Simulation summary

| formula | symmetry | case | theory | remark | result |
|---|---|---|---|---|---|
| MnFe2Si | Fm-3m | +2.4% shear strain between [110] and [001] | optB86b-vdW | - | density of electronic states g(E) within roughly 0.2 eV on either side of the Fermi level 1.020 states/eV per atom; avg. Fermi velocity v_F 1.290 10⁵ m/s; spin polarisation near the Fermi level 98.40 %; largest local magnetic moment (spin contribution) 2.439 Bohr magnetons |
| Hf2SnSSe5 | Cm | - | PET-OMat-S+D3(BJ) (machine-learned potential) | without LO-TO splitting | highest phonon wavenumber at q = 0 (without LO–TO splitting) 291 cm⁻¹ |